## amorphous In2O3, In atom (with a share of the trapped electrons; neighbours O at 2.13, 2.23, 2.27 and 2.31 Å; nearest metal In at 2.85 Å; 1.89 Å from the defect) at an O vacancy holding one H (charge -1; as H on metal; the missing O was bonded to 3 In; nearest metals In at 1.7 Å, In at 1.9 Å, In at 2.2 Å, In at 3.3 Å and In at 3.7 Å)
HSE06 ΔSCF on r²SCAN geometries results
remark: not checked against measurements; a learned potential made the glass; the structure isn't a minimum in HSE06; it may ionize in a larger cell; metals trap two of the electrons, and in HSE06 such forms are almost never as stable as charge +1; without the cell's charged background, about 0.2 eV higher per unit of positive charge
core-level In 3d binding-energy shift (relative to its element's mean in the defect-free film): -0.17 eV

## non-crystalline In–Ga–Zn oxide with [In]:[Ga]:[Zn] = 10:1:1, In atom (neighbours O at 2.08, 2.10, 2.17, 2.18, 2.26 and 2.27 Å; nearest metal Zn at 3.01 Å; 2.6 Å from the defect) at interstitial H (charge +1; as a hydroxyl; nearest metals In at 2.6 Å, In at 2.6 Å, Zn at 2.7 Å, In at 2.8 Å and In at 3.3 Å)
LAK ΔSCF on r²SCAN geometries results
remark: not checked against measurements; a learned potential made the glass; without the cell's charged background, about 0.2 eV higher per unit of positive charge
core-level In 3d binding-energy shift (relative to its element's mean in the defect-free film): -0.25 eV

## amorphous InZnO_x (In/Zn = 5/1), metal with a share of the trapped electrons at an O vacancy (charge 0)
HSE06 ΔSCF on r²SCAN geometries results
remark: not checked against measurements; a learned potential made the glass; most sites may ionize in a larger cell; some sites aren't minima in HSE06; some sites include a lasting rearrangement of the glass
core-level In 3d binding-energy shift (relative to its element's mean in the defect-free film, mean over the 7 sites where it's bonded to 5 O): -0.38 eV

## non-crystalline In–Ga–Zn oxide with [In]:[Ga]:[Zn] = 2:3:1, nearest metal to an H on metal at an O vacancy holding one H (charge -1; with two electrons trapped on metals)
r²SCAN ΔSCF results
remark: not checked against measurements; a learned potential made the glass; without the cell's charged background, about 0.2 eV higher per unit of positive charge; most sites are probably less stable than at charge +1
core-level In 3d binding-energy shift (relative to its element's mean in the defect-free film, mean over 5 sites where that is In): -0.08 eV
core-level In 3d binding-energy shift (relative to its element's mean in the defect-free film, lowest of 5 sites where that is In): -0.46 eV
core-level In 3d binding-energy shift (relative to its element's mean in the defect-free film, highest of 5 sites where that is In): 0.28 eV

## amorphous In-Ga-Zn oxide (In:Ga:Zn = 2:1:3), In atom (neighbours O at 2.07, 2.22, 2.24 and 2.29 Å; H at 1.78 Å; nearest metal In at 3.29 Å; 1.78 Å from the defect) at an O vacancy holding two H (charge +2; as one H on metal and a hydroxyl; the missing O was bonded to 3 In and 1 Zn; nearest metals In at 2.0 Å, Zn at 2.3 Å, In at 2.4 Å, In at 2.8 Å and Zn at 2.8 Å)
HSE06 ΔSCF on r²SCAN geometries results
remark: not checked against measurements; a learned potential made the glass; without the cell's charged background, about 0.2 eV higher per unit of positive charge
core-level In 3d binding-energy shift (relative to its element's mean in the defect-free film): 0.39 eV

## non-crystalline In–Ga–Zn oxide with [In]:[Ga]:[Zn] = 1:2:1, In atom (with a share of the trapped electrons; neighbours O at 2.04, 2.17 and 2.20 Å; nearest metal Ga at 2.85 Å; 1.79 Å from the defect) at an O vacancy (charge 0; the missing O was bonded to 1 In, 1 Ga and 1 Zn; nearest metals Ga at 1.7 Å, In at 1.8 Å, Zn at 1.9 Å, Ga at 3.7 Å and In at 4.0 Å)
LAK ΔSCF on r²SCAN geometries results
remark: not checked against measurements; a learned potential made the glass
core-level In 3d binding-energy shift (relative to its element's mean in the defect-free film): -0.19 eV

## amorphous In-Zn oxide (In:Zn = 2:1), In atom (with a share of the trapped electrons; neighbours O at 2.08, 2.09, 2.13 and 2.33 Å; nearest metal In at 2.89 Å; 1.95 Å from the defect) at an O vacancy with one H 3.3 Å away (charge -1; as H on metal; the missing O was bonded to 3 In and 1 Zn; the metals nearest to the vacant site are In at 1.8 Å, In at 1.9 Å, In at 2.0 Å, In at 3.4 Å and In at 3.5 Å)
LAK ΔSCF on r²SCAN geometries results
remark: not checked against measurements; a learned potential made the glass; metals trap two of the electrons, and in HSE06 such forms are almost never as stable as charge +1; without the cell's charged background, about 0.2 eV higher per unit of positive charge
core-level In 3d binding-energy shift (relative to its element's mean in the defect-free film): -0.40 eV